La3NiSb5 (P63/mcm)
functional: r2SCAN
atomic volume: 28 Å3/atom